First-principles data

Calculations on Na₇O₂(PO₄) (space group Ibam, No. 72) with r²SCAN yield a mean Bader charge (Na) of 0.85 e, a mean Bader charge (P) of 3.83 e and a mean Bader charge (O) of -1.63 e.
Calculations on TaMn₂Ga₅ (space group I4/mmm, No. 139) with r²SCAN yield a mean Bader charge (Ta) of 0.72 e, a mean Bader charge (Mn) of 0.29 e and a mean Bader charge (Ga) of -0.26 e.
With r²SCAN, we obtain for Sc₄Ru₂Cu (space group R3̄m, No. 166) a mean Bader charge (Sc) of 1.41 e, a mean Bader charge (Ru) of -2.36 e and a mean Bader charge (Cu) of -0.94 e.
Calculations on Y₃Ni₅Al₁₉ (space group Cmcm, No. 63) with r²SCAN yield a mean Bader charge (Y) of 1.47 e, a mean Bader charge (Ni) of -3.82 e and a mean Bader charge (Al) of 0.77 e.
Calculations on ScHfNi₂Al₄ (space group Amm2, No. 38) with r²SCAN yield a mean Bader charge (Sc) of 1.52 e, a mean Bader charge (Hf) of 1.36 e, a mean Bader charge (Ni) of -3.30 e and a mean Bader charge (Al) of 0.93 e.
With r²SCAN+rVV10, we obtain for RbK₃In₂Cl₆ (space group C2/m, No. 12) a mean Bader charge (Rb) of 0.85 e, a mean Bader charge (K) of 0.85 e, a mean Bader charge (In) of 0.77 e and a mean Bader charge (Cl) of -0.82 e.
Calculations on Ti₁₂Ga₃Ge (space group Pmmm, No. 47) with r²SCAN yield a mean Bader charge (Ti) of 0.60 e, a mean Bader charge (Ga) of -1.77 e and a mean Bader charge (Ge) of -1.90 e.
Calculations on Sm₂Cr₂Fe₁₅ (space group R3̄m, No. 166) with r²SCAN yield a mean Bader charge (Sm) of 1.47 e, a mean Bader charge (Cr) of 0.35 e and a mean Bader charge (Fe) of -0.24 e.
Calculations on Cs₂ScGaSe₄ (space group Fddd, No. 70) with r²SCAN+rVV10 yield a mean Bader charge (Cs) of 0.82 e, a mean Bader charge (Sc) of 1.70 e, a mean Bader charge (Ga) of 0.99 e and a mean Bader charge (Se) of -1.08 e.
With r²SCAN, we obtain for Ti₂TaAg (space group P4/mmm, No. 123) a mean Bader charge (Ti) of 1.00 e, a mean Bader charge (Ta) of -0.98 e and a mean Bader charge (Ag) of -1.03 e.
Calculations on ordered Ti₂Ta₀.₅Nb₀.₅ (space group P1̄, No. 2) with r²SCAN yield a mean Bader charge (Ti) of 0.57 e, a mean Bader charge (Ta) of -1.52 e and a mean Bader charge (Nb) of -0.78 e.
With r²SCAN, we obtain for Sr₃Pd₄Ge₄ (space group Immm, No. 71) a mean Bader charge (Sr) of 1.42 e, a mean Bader charge (Pd) of -0.74 e and a mean Bader charge (Ge) of -0.32 e.
Calculations on Zn2SiSe4 (space group I-42m) with r²SCAN yield a mean Bader charge (Zn) of 0.83 e, a mean Bader charge (Si) of 2.22 e and a mean Bader charge (Se) of -0.97 e.
With r²SCAN, we obtain for ScHfRhIr (space group F4̄3m, No. 216) a mean Bader charge (Sc) of 1.62 e, a mean Bader charge (Hf) of 1.71 e, a mean Bader charge (Rh) of -1.31 e and a mean Bader charge (Ir) of -2.02 e.
Calculations on Tl₃Ce₃HfS₈ (space group R3̄m, No. 166) with r²SCAN+rVV10 yield a mean Bader charge (Tl) of 0.63 e, a mean Bader charge (Ce) of 1.86 e, a mean Bader charge (Hf) of 2.26 e and a mean Bader charge (S) of -1.22 e.
With r²SCAN, we obtain for LaRhCu₄ (space group Cmmm, No. 65) a mean Bader charge (La) of 1.53 e, a mean Bader charge (Rh) of -0.77 e and a mean Bader charge (Cu) of -0.19 e.
Calculations on monoclinic ReO₂ (space group P2₁/c, No. 14) with r²SCAN yield a mean Bader charge (Re) of 2.21 e and a mean Bader charge (O) of -1.11 e.
With r²SCAN, we obtain for Mg₂RhIr (space group Fm3̄m, No. 225) a mean Bader charge (Mg) of 1.60 e, a mean Bader charge (Rh) of -1.25 e and a mean Bader charge (Ir) of -1.95 e.
Calculations on C7H7NO3 (space group P-1) with r²SCAN+rVV10 yield a mean Bader charge (C) of 0.11 e, a mean Bader charge (H) of 0.16 e, a mean Bader charge (O) of -0.74 e and a mean Bader charge (N) of 0.32 e.
Calculations on Li₂BiPaO₆ (space group R3̄, No. 148) with r²SCAN yield a mean Bader charge (Li) of 0.90 e, a mean Bader charge (Bi) of 2.64 e, a mean Bader charge (Pa) of 3.02 e and a mean Bader charge (O) of -1.24 e.
With r²SCAN, we obtain for Sc₃Mg₂Co (space group Cmmm, No. 65) a mean Bader charge (Sc) of 1.20 e and a mean Bader charge (Co) of -2.85 e.
With r²SCAN+rVV10, we obtain for C11H13FN2O5 (space group P-1) a mean Bader charge (C) of 0.61 e, a mean Bader charge (H) of 0.20 e, a mean Bader charge (O) of -1.19 e, a mean Bader charge (N) of -1.32 e and a mean Bader charge (F) of -0.69 e.
With r²SCAN, we obtain for CaTaGe3 (space group P63/mmc) a mean Bader charge (Ca) of 1.42 e, a mean Bader charge (Ta) of 0.93 e and a mean Bader charge (Ge) of -0.78 e.
Calculations on Ta₃S₂ (space group Aem2, No. 39) with r²SCAN yield a mean Bader charge (Ta) of 0.73 e and a mean Bader charge (S) of -1.10 e.